| formula | symmetry | functional | result |
|---|---|---|---|
| intermetallic Fe₃CoPt₄ | Pmma, No. 51 | r²SCAN | mean net atomic charge of Fe from Bader analysis 0.81 e; mean net atomic charge of Co from Bader analysis 0.51 e; mean net atomic charge of Pt from Bader analysis -0.74 e |
| intermetallic EuMgGa₃ | I4̄m2, No. 119 | r²SCAN | ħω_p 3.90 eV; square root of the mean-square Fermi velocity 6.25 ×10⁵ m/s; electrical resistivity times electron MFP 22.0 ×10⁻¹⁶ Ω m²; lowest plasma frequency ωp 2.92 eV; Drude plasma energy (maximum over directions) 4.30 eV; ρ × λ (best axis) 18.6 ×10⁻¹⁶ Ω m² |
| alpha-Y₂TiO₅ | - | r²SCAN | 44 component of the elastic stiffness tensor in Voigt notation 102 GPa; 55 component of the elastic stiffness tensor in Voigt notation 58.9 GPa; 66 component of the elastic stiffness tensor in Voigt notation 71.8 GPa |
| intermetallic Fe₂RhPt₄Cu | P4mm, No. 99 | r²SCAN | m(Rh) 1.04 Bohr magnetons; m(Cu) 0.05 Bohr magnetons |
| intermetallic HfRh₄Zn₂In | P4/mmm, No. 123 | r²SCAN | theoretical Eg^SOC 0.00 eV |
| intermetallic W₂NiPt₈ | C2/m, No. 12 | r²SCAN | shear modulus 98.9 GPa; E 264 GPa; Poisson ratio 0.33; density ρ 20 g/cm^3; bulk modulus under hydrostatic loading 264 GPa; universal anisotropy factor AU 0.48 |
| BaCa₂Si₂ (barium calcium silicide) | P2₁/m, No. 11 | r²SCAN | N(EF) 0.27 per eV per atom |
| Sr₃SnRuO₇ (strontium tin ruthenium oxide) | I4mm, No. 107 | r²SCAN | spin polarisation of the current -72 % |
| Ba₂Pd₈As (barium palladium arsenide) | Amm2, No. 38 | r²SCAN | width of the hyperbolic region 0.00 eV; average imaginary part of the interband relative permittivity (800–2500 nm) 31 |
| VS₂Br₂ | P1̄, No. 2 | r2SCAN+rVV10 | electron effective mass m* (in-plane) 7.1 m0; m*_DOS (electrons) 9.3 m0; Nc at 300 K 7.1e+20 cm^-3; separation between the lowest conduction band and the next one of the same spin 0.08 eV; effective hole mass 4.3 m0; in-plane hole effective mass 4.4 m0 |
| KMgNpTe₃ (potassium magnesium neptunium telluride) | P2₁/m, No. 11 | HSE | theoretical bandgap energy 1.96 eV |
| intermetallic La₆PdAg₂ | Amm2, No. 38 | r²SCAN | silver 4d occupation number per atom 9.7; normalized first moment of the occupied Ag 4d projected density of states about EF -4.93 eV |